Computed values

crystal	system	functional	remark	result
amorphous 4:1:1 indium-gallium-zinc oxide	O atom (bonded to 3 In; 3.54 Å from the defect) at an O vacancy holding two H (charge 0; as two H on metals; the missing O was bonded to 4 In; nearest metals In at 2.1 Å, In at 2.2 Å, In at 2.3 Å, In at 2.4 Å and Ga at 3.2 Å)	r2SCAN meta-GGA	not checked against measurements; a learned potential made the glass; with the core hole its sign may differ	O 1s XPS binding energy shift (initial-state approximation) referenced to the mean of all O sites in the defect-free film -0.25 eV; change in the atom's initial-state O 1s binding energy on introducing the defect 0.04 eV
amorphous In-Ga-O with In:Ga = 1:1	O atom (bonded to 3 Ga; 3.78 Å from the defect) at interstitial H (charge +1; as a hydroxyl; nearest metals Ga at 2.4 Å, Ga at 2.4 Å, In at 2.8 Å, In at 2.9 Å and Ga at 3.0 Å)	r2SCAN meta-GGA	not checked against measurements; a learned potential made the glass; includes a lasting rearrangement of the glass; without the cell's charged background, about 0.2 eV higher per unit of positive charge; with the core hole its sign may differ	O 1s XPS binding energy shift (initial-state approximation) referenced to the mean of all O sites in the defect-free film 0.55 eV; change in the atom's initial-state O 1s binding energy on introducing the defect 0.20 eV
amorphous In-Zn-O with In:Zn = 5:1	O atom (bonded to 3 In and 1 Zn; 2.43 Å from the defect) at an O vacancy holding two H (charge +2; as one H on metal and a hydroxyl; the missing O was bonded to 3 In; nearest metals In at 2.0 Å, In at 2.3 Å, In at 2.7 Å, Zn at 2.8 Å and In at 3.5 Å)	r2SCAN meta-GGA	not checked against measurements; a learned potential made the glass; without the cell's charged background, about 0.2 eV higher per unit of positive charge; with the core hole its sign may differ	O 1s XPS binding energy shift (initial-state approximation) referenced to the mean of all O sites in the defect-free film 0.70 eV; change in the atom's initial-state O 1s binding energy on introducing the defect 0.11 eV
amorphous In2O3 (a-In2O3)	O atom (of a hydroxyl; neighbours In at 2.15 Å (which has 6 O), In at 2.20 Å (6 O), In at 2.29 Å (6 O); H at 0.978 Å; 0.98 Å from the defect) at interstitial H (charge -1; as a hydroxyl; nearest metals In at 2.6 Å, In at 2.7 Å, In at 2.7 Å, In at 2.7 Å and In at 2.9 Å)	r2SCAN meta-GGA	not checked against measurements; a learned potential made the glass; it may ionize in a larger cell; metals trap two of the electrons, and in HSE06 such forms are almost never as stable as charge +1; without the cell's charged background, about 0.2 eV higher per unit of positive charge; with the core hole its sign may differ	O 1s XPS binding energy shift (initial-state approximation) referenced to the mean of all O sites in the defect-free film 1.09 eV; change in the atom's initial-state O 1s binding energy on introducing the defect 0.95 eV
amorphous 1:1:2 indium-gallium-zinc oxide	O atom (bonded to 1 In, 1 Ga and 1 Zn; 2.00 Å from the defect) at interstitial H (charge +1; as a hydroxyl; nearest metals Ga at 2.5 Å, In at 2.6 Å, In at 2.7 Å, Ga at 2.9 Å and Zn at 3.0 Å)	r2SCAN meta-GGA	not checked against measurements; a learned potential made the glass; without the cell's charged background, about 0.2 eV higher per unit of positive charge; with the core hole its sign may differ	O 1s XPS binding energy shift (initial-state approximation) referenced to the mean of all O sites in the defect-free film 0.12 eV; change in the atom's initial-state O 1s binding energy on introducing the defect 0.21 eV
amorphous InGaZnO4 of low density (5.53 g/cm³)	O atom (bonded to 1 Ga and 3 Zn; 3.49 Å from the defect) at interstitial H (charge +1; as a hydroxyl; nearest metals Zn at 2.4 Å, Ga at 2.7 Å, Zn at 2.8 Å, Ga at 2.8 Å and Zn at 2.9 Å)	r2SCAN meta-GGA	not checked against measurements; a learned potential made the glass; without the cell's charged background, about 0.2 eV higher per unit of positive charge; with the core hole its sign may differ	O 1s XPS binding energy shift (initial-state approximation) referenced to the mean of all O sites in the defect-free film 0.01 eV; change in the atom's initial-state O 1s binding energy on introducing the defect 0.49 eV
amorphous In-Zn oxide (In:Zn = 1:1)	O vacancy holding one H (charge -1; with two electrons trapped on metals)	r2SCAN meta-GGA	not checked against measurements; a learned potential made the glass; without the cell's charged background, about 0.2 eV higher per unit of positive charge; with the core hole its sign may differ; most sites may ionize in a larger cell; some sites aren't minima in HSE06; most sites are probably less stable than at charge +1	initial-state ΔEB(O 1s) (mean for the defect's O neighbors within 4 Å, referenced to the same atoms in the defect-free cell, averaged over 18 sites) -0.04 eV; initial-state O 1s binding energy shift (averaged over O atoms within 4 Å of the defect, relative to the same atoms in the defect-free structure, minimum of 18 sites) -0.17 eV; initial-state O 1s core-level shift (CLS) in binding energy, averaged over O within a 4 Å radius of the defect versus the same atoms in the pristine host, highest among 18 defect sites 0.10 eV
amorphous Ga-Zn oxide (Ga:Zn = 2:1)	O atom (bonded to 2 Ga and 1 Zn; 3.97 Å from the defect) at an O vacancy holding one H (charge -1; as H on metal; the missing O was bonded to 2 Ga and 1 Zn; nearest metals Ga at 1.7 Å, Zn at 2.0 Å, Ga at 2.5 Å, Zn at 3.0 Å and Ga at 3.1 Å)	r2SCAN meta-GGA	not checked against measurements; a learned potential made the glass; metals trap two of the electrons; without the cell's charged background, about 0.2 eV higher per unit of positive charge; with the core hole its sign may differ	O 1s XPS binding energy shift (initial-state approximation) referenced to the mean of all O sites in the defect-free film -0.49 eV; change in the atom's initial-state O 1s binding energy on introducing the defect -0.13 eV
amorphous In-Ga-O with In:Ga = 2:1	O atom (bonded to 2 In and 1 Ga; to 3 In and 1 Ga without the defect; 3.81 Å from the defect) at interstitial H (charge +1; as a hydroxyl; nearest metals Ga at 2.3 Å, In at 2.4 Å, Ga at 2.6 Å, In at 3.0 Å and In at 3.4 Å)	r2SCAN meta-GGA	not checked against measurements; a learned potential made the glass; without the cell's charged background, about 0.2 eV higher per unit of positive charge; with the core hole its sign may differ	O 1s XPS binding energy shift (initial-state approximation) referenced to the mean of all O sites in the defect-free film 0.61 eV; change in the atom's initial-state O 1s binding energy on introducing the defect 0.04 eV
amorphous In-Zn oxide (In:Zn = 1:2)	O atom (bonded to 2 In and 2 Zn; 2.86 Å from the defect) at an O vacancy holding one H (charge -1; as H on metal; the missing O was bonded to 3 In and 1 Zn; nearest metals In at 2.2 Å, In at 2.2 Å, Zn at 2.3 Å, In at 2.3 Å and In at 3.1 Å)	r2SCAN meta-GGA	not checked against measurements; a learned potential made the glass; it may ionize in a larger cell; metals trap two of the electrons, and in HSE06 such forms are almost never as stable as charge +1; without the cell's charged background, about 0.2 eV higher per unit of positive charge; with the core hole its sign may differ	O 1s XPS binding energy shift (initial-state approximation) referenced to the mean of all O sites in the defect-free film -0.04 eV; change in the atom's initial-state O 1s binding energy on introducing the defect -0.12 eV
amorphous 3:1:1 indium-gallium-zinc oxide	O atom (bonded to 2 In and 1 Zn; 2.91 Å from the defect) at an O vacancy (charge +2; the missing O was bonded to 3 In and 1 Zn; nearest metals In at 2.2 Å, In at 2.4 Å, Zn at 2.7 Å, In at 2.7 Å and Zn at 2.9 Å)	r2SCAN meta-GGA	not checked against measurements; a learned potential made the glass; without the cell's charged background, about 0.2 eV higher per unit of positive charge; with the core hole its sign may differ	O 1s XPS binding energy shift (initial-state approximation) referenced to the mean of all O sites in the defect-free film 0.33 eV; change in the atom's initial-state O 1s binding energy on introducing the defect 0.27 eV
amorphous 1:3:2 indium-gallium-zinc oxide	O atom (bonded to 2 In and 1 Ga; 3.39 Å from the defect) at an O vacancy (charge +2; the missing O was bonded to 1 In, 1 Ga and 2 Zn; nearest metals Ga at 2.0 Å, Zn at 2.1 Å, Zn at 2.5 Å, In at 2.7 Å and Ga at 3.5 Å)	r2SCAN meta-GGA	not checked against measurements; a learned potential made the glass; includes a lasting rearrangement of the glass; without the cell's charged background, about 0.2 eV higher per unit of positive charge; with the core hole its sign may differ	O 1s XPS binding energy shift (initial-state approximation) referenced to the mean of all O sites in the defect-free film -0.13 eV; change in the atom's initial-state O 1s binding energy on introducing the defect 0.42 eV
amorphous 2:1:3 indium-gallium-zinc oxide	O atom (bonded to 4 Zn; 3.07 Å from the defect) at interstitial H (charge +1; as a hydroxyl; nearest metals Zn at 2.5 Å, Zn at 2.5 Å, Zn at 2.6 Å, In at 2.7 Å and In at 3.2 Å)	r2SCAN meta-GGA	not checked against measurements; a learned potential made the glass; includes a lasting rearrangement of the glass; without the cell's charged background, about 0.2 eV higher per unit of positive charge; with the core hole its sign may differ	O 1s XPS binding energy shift (initial-state approximation) referenced to the mean of all O sites in the defect-free film 0.71 eV; change in the atom's initial-state O 1s binding energy on introducing the defect 0.25 eV
amorphous In-Ga-O with In:Ga = 1:2	O atom (bonded to 3 In and 1 Ga; 3.99 Å from the defect) at an O vacancy holding two H (charge 0; as two H on metals; the missing O was bonded to 3 Ga; nearest metals Ga at 1.9 Å, Ga at 2.3 Å, Ga at 2.4 Å, Ga at 2.9 Å and Ga at 3.0 Å)	r2SCAN meta-GGA	not checked against measurements; a learned potential made the glass; with the core hole its sign may differ	O 1s XPS binding energy shift (initial-state approximation) referenced to the mean of all O sites in the defect-free film -0.06 eV; change in the atom's initial-state O 1s binding energy on introducing the defect -0.13 eV
amorphous In-Zn oxide (In:Zn = 2:1)	O atom (bonded to 3 In and 1 Zn; to 4 In without the defect; 3.33 Å from the defect) at an O vacancy holding one H (charge -1; as H on metal; the missing O was bonded to 3 In; nearest metals In at 1.9 Å, In at 2.0 Å, In at 2.7 Å, Zn at 3.0 Å and Zn at 3.1 Å)	r2SCAN meta-GGA	not checked against measurements; a learned potential made the glass; it may ionize in a larger cell; metals trap two of the electrons, and in HSE06 such forms are almost never as stable as charge +1; without the cell's charged background, about 0.2 eV higher per unit of positive charge; with the core hole its sign may differ	O 1s XPS binding energy shift (initial-state approximation) referenced to the mean of all O sites in the defect-free film -0.36 eV; change in the atom's initial-state O 1s binding energy on introducing the defect -0.27 eV
amorphous 2:1:1 indium-gallium-zinc oxide	O atom (bonded to 2 Ga and 1 Zn; to 1 In, 2 Ga and 1 Zn without the defect; 1.56 Å from the defect) at an O vacancy (charge +2; the missing O was bonded to 1 In, 2 Ga and 1 Zn; nearest metals In at 1.9 Å, Ga at 2.2 Å, Zn at 2.2 Å, Ga at 2.3 Å and Zn at 2.9 Å)	r2SCAN meta-GGA	not checked against measurements; a learned potential made the glass; without the cell's charged background, about 0.2 eV higher per unit of positive charge; with the core hole its sign may differ	O 1s XPS binding energy shift (initial-state approximation) referenced to the mean of all O sites in the defect-free film 0.62 eV; change in the atom's initial-state O 1s binding energy on introducing the defect 0.57 eV